At the harmonic transition-state theory on rev-vdW-DF2 level, splitting of chemisorbed SiCl2I2 into adsorbed SiCl2I and an iodine adatom on Si-terminated TaSi2(10-12) (remark: this method missed its lab check on barriers; the surface itself rearranges) shows a log10 of the reverse rate coefficient in s⁻¹ per surface site at 300 °C, for unit coverages of the reacting species of -3.1. According to harmonic transition-state theory on optB88-vdW//rev-vdW-DF2, the reaction Mo((CH3)3CN)(N(CH3)2)2* → Mo(N(CH3)2)2* + (CH3)3CN* on Mo(111) (remark: the same calculation in rev-vdW-DF2 missed its lab check on barriers; a lower minimum than the products' lies just after the saddle) has a log10 of the reverse rate coefficient in s⁻¹ per surface site at 300 °C, for unit coverages of the reacting species of 7.7. At the harmonic transition-state theory on r2SCAN+rVV10//rev-vdW-DF2 level, Ti(N(CH3)2)2Cl2* + Al(CH3)2* → Ti(N(CH3)2)2Cl* + Al(CH3)2Cl* on the Al-terminated Al3Ti(110) surface (remark: the same calculation in rev-vdW-DF2 missed its lab check on barriers; an adsorbate has partly split; may include the slab's own magnetism; further bonds break past the saddle) shows a log10 of the reverse rate coefficient in s⁻¹ per surface site at 300 °C, for unit coverages of the reacting species of 7.5. At the harmonic transition-state theory on RPBE//rev-vdW-DF2 level, H2O_ads + I_ads → HI_ads + OH_ads on the Si termination of hexagonal MoSi2(10-11) shows a log10 of the reverse rate coefficient in s⁻¹ per surface site at 300 °C, for unit coverages of the reacting species of 9.2. At the harmonic transition-state theory on rev-vdW-DF2 level, the elementary step AlH2* + * → AlH* + H* on Rh(111) (remark: this method missed its lab check on barriers) shows a log10 of the reverse rate coefficient in s⁻¹ per surface site at 300 °C, for unit coverages of the reacting species of 12.7. At the harmonic transition-state theory on optB88-vdW//rev-vdW-DF2 level, the reaction HCOOH* → HCO* + OH* on Ru(0001) precovered with 1.3 (EtCp) per nm² (1.59 nm² cell) (remark: the same calculation in rev-vdW-DF2 missed its lab check on clean surfaces' barriers; an adsorbed state may be short-lived) shows a log10 of the reverse rate coefficient in s⁻¹ per surface site at 300 °C, for unit coverages of the reacting species of 5.2. At the harmonic transition-state theory on r2SCAN+rVV10//rev-vdW-DF2 level, the reaction CH2* → CH* + H* on Ir(111) precovered with 3.9 C per nm² (1.03 nm² cell) (remark: the same calculation in rev-vdW-DF2 missed its lab check on clean surfaces' barriers; the layer rearranges into a lower form than its reference; the search may have missed a lower arrangement of the layer) shows a log10 of the reverse rate coefficient in s⁻¹ per surface site at 300 °C, for unit coverages of the reacting species of 7.8. At the harmonic transition-state theory on rev-vdW-DF2 level, the decomposition of MoNI2* to MoI2* + N* on the Mo/N-terminated (001) surface of β-Mo2N (remark: this method missed its lab check on barriers; the program warned about an electronic state; only an estimate, as no saddle converged) shows a log10 of the reverse rate coefficient in s⁻¹ per surface site at 300 °C, for unit coverages of the reacting species of 2.3. According to harmonic transition-state theory on optB88-vdW//rev-vdW-DF2, CHCHC(a) → C2H2(a) + C(a) on the Si-terminated (111) face of the C54 polymorph of TiSi2 (remark: the same calculation in rev-vdW-DF2 missed its lab check on barriers; the surface itself rearranges; the saddle has no imaginary mode on a rigid slab) has a log10 of the reverse rate coefficient in s⁻¹ per surface site at 300 °C, for unit coverages of the reacting species of 2.0. According to harmonic transition-state theory on RPBE//rev-vdW-DF2, splitting of chemisorbed HCHO into adsorbed HCO and a hydrogen adatom on Al-terminated Al3Ta(110) (remark: a lower minimum than the products' lies just after the saddle) has a log10 of the reverse rate coefficient in s⁻¹ per surface site at 300 °C, for unit coverages of the reacting species of 13.1. According to harmonic transition-state theory on optB88-vdW//rev-vdW-DF2, the reaction W(CH2)* → W* + CH2* on Si-terminated tetragonal WSi2(112) (remark: the same calculation in rev-vdW-DF2 missed its lab check on barriers; the surface itself rearranges) has a log10 of the reverse rate coefficient in s⁻¹ per surface site at 300 °C, for unit coverages of the reacting species of 5.6. According to harmonic transition-state theory on RPBE//rev-vdW-DF2, Co(CH2CHCH2)* dissociation to Co* + CH2CHCH2* over Al/Co-terminated CoAl(110) (remark: may include the slab's own magnetism; the program warned about an electronic state; the saddle has no imaginary mode on a rigid slab) has a log10 of the reverse rate coefficient in s⁻¹ per surface site at 300 °C, for unit coverages of the reacting species of 5.9.